{"compound": "Al1 N4 Sc2 Y1", "space_group": "P1", "system": "P1 ordering, 58% unlike pairs", "method": "DFT-PBE", "CBM effective mass [m_0]": 0.28}
{"compound": "Mo2S3Se", "space_group": "P-3m1", "system": "+1% biaxial strain in the (0001) plane", "method": "PBE+D3(BJ)", "CBM effective mass [m_0]": 0.73}
{"compound": "O5 Sb1 Ta1", "space_group": "P2/m", "system": "(001) in-plane biaxial strain of +2.4%, no out-of-plane cell relaxation", "method": "DFT-PBEsol", "remark": "doubtful: the gap is so narrow that the bands may be inverted", "CBM effective mass [m_0]": 0.25}
{"compound": "Al4 N5 Y1", "space_group": "I4/m", "method": "DFT-PBE", "CBM effective mass [m_0]": 0.41}
{"compound": "C7 Ge1 Si6", "space_group": "R3m", "system": "at the lattice parameters of SnSi₆C₇", "method": "DFT-PBEsol", "CBM effective mass [m_0]": 0.42}
{"compound": "Cu1 K1 N2 Ti1", "space_group": "P4̄m2", "system": "(001) in-plane biaxial strain of +1%, no out-of-plane cell relaxation", "method": "DFT-PBEsol", "CBM effective mass [m_0]": 0.45}
{"compound": "yttria", "space_group": "P4̄2₁c", "system": "+2.4% isotropic strain within the (110) plane", "method": "DFT-PBEsol", "CBM effective mass [m_0]": 0.51}
{"compound": "Ga4 S2 Se1 Te1", "space_group": "P3m1", "method": "PBE+D3(BJ)", "CBM effective mass [m_0]": 0.13}